DFT results

Crystal, Case, Method, Remark, Stable charge across the gap of amorphous In3GaZn2O8 [e]
H_i near the a-Al2O3/a-In3GaZn2O8 interface, "amorphous Al2O3 layer, 0.5 Å away from interface 2, bonded to 1 oxygen when the charge is +1, and to 1 indium and 1 zinc when it is -1", TASK, one site in one model; shallow levels aren't counted; its depth differs with its charge, 1
an O vacancy near the interface of amorphous HfO2 on amorphous In3GaZn2O8, "3.4 Å into the amorphous HfO2 from interface 2, at a site bonded to 4 Hf", HISS, one site in one model; shallow levels aren't counted; a lower structure may be missing, 2